1. MoNiF6 in R-3: r2SCAN meta-GGA lattice parameter a 5.006 Å, unit-cell edge length c 13.92 Å